Crystal	Symmetry	System	Functional	Remark	Result	measured
TaReSi	Ima2, no. 46	biaxial ε∥ = +1%, (100) plane	PET-MAD-S 1.6 (machine-learned potential)	-	energy relative to the unstrained structure 2.586 meV per atom; average in-plane stress (tensile positive) 2.737 GPa	-
LaSb2As3	P-6m2, no. 187	biaxial ε∥ = -0.75%, (10-10) plane	LDA	-	density of electronic states g(E) within roughly 0.2 eV on either side of the Fermi level 0.375 states/eV per atom; energy relative to the unstrained structure 0.889 meV per atom; average in-plane stress (tensile positive) -0.727 GPa	-
cubic BaTiO3	Pm-3m	-2.4% biaxial strain in the (001) plane	PBE	-	calculated min. direct gap 1.917 eV	unstrained BaTiO3 (Pm-3m): band gap 3.41 eV (thermal gap from high-temperature equilibrium conductivity (above 600 C), conductivity minimum vs PO2)
InGaPSb	R3m	-	WC	-	density of electronic states g(E) within roughly 0.2 eV on either side of the Fermi level 0.148 states/eV per atom	-
Si4GeC3	P-43m, no. 215	(001) biaxial strain, ε∥ = +3%, ε⊥ = 0	PBEsol	doubtful	density of electronic states g(E) within roughly 0.2 eV on either side of the Fermi level 0.110 states/eV per atom	-
LuTaO4	P-4m2, no. 115	under 10 GPa	PET-OMAD-S+D3(BJ) (machine-learned potential)	without LO-TO splitting	maximum zone-center phonon frequency (no LO-TO splitting) 700 cm⁻¹	-
TiSi3O8	C2/m, no. 12	-	PBE	-	static εr 27.9	-
C15 ScAl2	Fd-3m, no. 227	-	SevenNet-l3i5 (machine-learned potential)	-	minimum optical phonon frequency ω_min at the Γ point (imaginary modes negative) 151.2 cm⁻¹	-